SrSiN2 in P21/c, interstitial strontium by r²SCAN with HSE06 band edges (remark: further charges may be stable) => unpaired electrons (charge +2) 0.00, unpaired electrons (charge +1) 1, unpaired electrons (charge 0) 0.00
wittichenite (BiCu3S3), nitrogen atom occupying a sulfur lattice site, Wyckoff site 4a, x = 0.1, y = 0.83, z = 0.06 by r²SCAN with HSE06 band edges => unpaired electrons (charge 0) 1, unpaired electrons (charge -1) 0.00